Calculated properties

formula & symmetry & system & method & enthalpy relative to hcp [meV per atom] \\
\hline
bcc Ni & - & pressurized to 4.5 GPa & MEAM (force field) & 139.3 \\
Y & R-3m & pressurized to 6 GPa & MEAM (force field) & 17.63 \\
Ru & Im-3m & at 4 GPa & GFN1-xTB (tight binding) & 583.1 \\